[r2SCAN+rVV10 + harmonic transition-state theory on rescaled r2SCAN geometries and vibrations] Ta (space group Im-3m, cubic), interstitial fluorine (Fᵢ) diffusion (remark: not checked against measurements): common logarithm of the diffusion constant in m² s⁻¹ at 100 °C = -14.2, common logarithm of the diffusion constant in m² s⁻¹ at 400 °C = -11.1, common logarithm of the diffusion constant in m² s⁻¹ at 800 °C = -9.7, activation energy for diffusion from the Arrhenius slope at 400 °C = 0.51 eV, log10 of the diffusion pre-exponential factor D0 (m²/s) at 400 °C = -7.3
[RPBE + harmonic transition-state theory on rescaled r2SCAN geometries and vibrations] W (space group Im-3m, cubic), interstitial helium (Heᵢ) diffusion (remark: not checked against measurements; rough, as the barrier is comparable to kT; most of the impurity would be trapped at vacancies, so a measured diffusivity would be lower): common logarithm of the diffusion constant in m² s⁻¹ at 100 °C = -8.0, common logarithm of the diffusion constant in m² s⁻¹ at 400 °C = -7.6, common logarithm of the diffusion constant in m² s⁻¹ at 800 °C = -7.5, activation energy for diffusion from the Arrhenius slope at 400 °C = 0.06 eV, log10 of the diffusion pre-exponential factor D0 (m²/s) at 400 °C = -7.2
[RPBE + harmonic transition-state theory on rescaled r2SCAN geometries and vibrations] W₂C (space group P-31m, trigonal), interstitial hydrogen (Hᵢ) diffusion, along [001], the slowest diffusion direction, tunneling neglected (remark: not checked against measurements; most of the impurity would be trapped at vacancies, so a measured diffusivity would be lower; reaching this path from the most stable site may cost more): common logarithm of the diffusion constant in m² s⁻¹ at 100 °C = -19.8, common logarithm of the diffusion constant in m² s⁻¹ at 400 °C = -13.9, common logarithm of the diffusion constant in m² s⁻¹ at 800 °C = -11.2, activation energy for diffusion from the Arrhenius slope at 400 °C = 0.96 eV, log10 of the diffusion pre-exponential factor D0 (m²/s) at 400 °C = -6.6
[r2SCAN+rVV10 + harmonic transition-state theory on rescaled r2SCAN geometries and vibrations] Ta₂AlC (space group P6₃/mmc, hexagonal), interstitial hydrogen (Hᵢ) diffusion, along [001], the slowest diffusion direction, tunneling neglected (remark: not checked against measurements): common logarithm of the diffusion constant in m² s⁻¹ at 100 °C = -41.7, common logarithm of the diffusion constant in m² s⁻¹ at 400 °C = -25.3, common logarithm of the diffusion constant in m² s⁻¹ at 800 °C = -17.8, activation energy for diffusion from the Arrhenius slope at 400 °C = 2.71 eV, log10 of the diffusion pre-exponential factor D0 (m²/s) at 400 °C = -5.1
[RPBE + harmonic transition-state theory on rescaled r2SCAN geometries and vibrations] one oxygen atom introduced into the amorphous Mo₂C structure, averaged over structural models, excluding tunneling (remark: not checked against measurements; for H in metallic glasses such barriers are mostly above the measured ones; a learned potential made the glass; may be off by several orders of magnitude): decadic logarithm of the 25 °C diffusion constant in m²/s = -45.6, decadic logarithm of the 100 °C diffusion constant in m²/s = -37.8, decadic logarithm of the 400 °C diffusion constant in m²/s = -23.9
[r2SCAN + harmonic transition-state theory] one fluorine atom introduced into the amorphous Mo₂C structure, averaged over structural models, excluding tunneling (remark: not checked against measurements; a most stable site has a host atom moved to another place, and a lower one may have been missed; an unconverged hop may be higher; a site's energy may be too low, if the glass itself settled; for H in metallic glasses such barriers are mostly above the measured ones; a learned potential made the glass; may be off by several orders of magnitude): decadic logarithm of the 25 °C diffusion constant in m²/s = -43.3, decadic logarithm of the 100 °C diffusion constant in m²/s = -35.9, decadic logarithm of the 400 °C diffusion constant in m²/s = -23.0
[r2SCAN + harmonic transition-state theory] CuAl2 (space group I4/mcm), S migration by the interstitial mechanism, in the slowest direction, within the (001) plane (remark: not checked against measurements; most of the impurity would be trapped at vacancies, so a measured diffusivity would be lower): common logarithm of the diffusion constant in m² s⁻¹ at 100 °C = -34.7, common logarithm of the diffusion constant in m² s⁻¹ at 400 °C = -21.8, common logarithm of the diffusion constant in m² s⁻¹ at 800 °C = -15.8, activation energy for diffusion from the Arrhenius slope at 400 °C = 2.14 eV, log10 of the diffusion pre-exponential factor D0 (m²/s) at 400 °C = -5.8
[r2SCAN+rVV10 + harmonic transition-state theory on rescaled r2SCAN geometries and vibrations] TiSi₂ (space group Cmcm, orthorhombic), interstitial oxygen (Oᵢ) diffusion, fastest direction: [001] (remark: not checked against measurements; most of the impurity would be trapped at vacancies, so a measured diffusivity would be lower; reaching this path from the most stable site may cost more): common logarithm of the diffusion constant in m² s⁻¹ at 100 °C = -15.8, common logarithm of the diffusion constant in m² s⁻¹ at 400 °C = -11.6, common logarithm of the diffusion constant in m² s⁻¹ at 800 °C = -9.6, activation energy for diffusion from the Arrhenius slope at 400 °C = 0.70 eV, log10 of the diffusion pre-exponential factor D0 (m²/s) at 400 °C = -6.3